Task: estimate the r²SCAN+rVV10 result for tetragonal TlLiTe2 (#122).
Answer: elongation of the equilibrium morphology 1.07, flatness of the Wulff construction 1, area fraction of the dominant facet family in the Wulff shape 32 %, average surface energy of the equilibrium crystal shape 0.38 J/m^2, formation energy of a 5 nm nanoparticle -0.415 eV per atom and sphericity Ψ of the equilibrium particle shape 0.96